DFT results

formula, space group, system, method, surface energy σ [J/m^2]
CLa6O5 (010), "C2/m, #12", 10.9 Å film, MACE-MPA-0 (machine-learned potential), 0.81